DFT results

With transition-state theory on r2SCAN+rVV10, we obtain for the reaction O-H* + MoO2Cl2 → O-MoO2Cl* + HCl at a full inhibitor layer of (dimethylamino)trimethylsilane (bound by SiMe3(NMe2) + H* → SiC3H9* + C2H7N; 2.8 per nm²), less one molecule per cell, on non-crystalline SiO₂ with 4.1 surface OH groups per square nanometer (supercell area 1.45 nm², p_gas = 10 Pa) (remark: not checked against measurements; one patch of a glass that a learned potential made; the slab has a lower form; with estimated vibrations) a log10(net TOF / s⁻¹) at 250 °C, without competing reactions of -2.7, a log10(net TOF / s⁻¹) at 400 °C, without competing reactions of -2.1 and a log10(net TOF / s⁻¹) at 550 °C, without competing reactions of -1.7.